Calculated properties

When C6H5I2N (space group P212121, orthorhombic) is calculated with r2SCAN+D3(BJ)-ATM, the hole mass (harmonic mean over directions) is 4.074 m_e.